Calculated properties

With RPBE//rev-vdW-DF2, we obtain for Al(CH$_{3}$)$_{3}$* dissociation into Al(CH$_{3}$)$_{2}$* and CH$_{3}$* on the Al/Rh-terminated RhAl(110) surface (remark: this method puts whole depositions too far uphill) a surface reaction energy ΔE, each adsorbate in its own cell of -0.05 eV.
Calculations on a substitutional Mo impurity at a lattice site 3.7 Å beneath the (100) surface of Rh with RPBE on rescaled rev-vdW-DF2 geometries (remark: the same calculation in rev-vdW-DF2 missed its lab check on pure metals) yield a formation energy of substitutional Mo on the Rh site (referenced to the elemental solids) of -0.78 eV.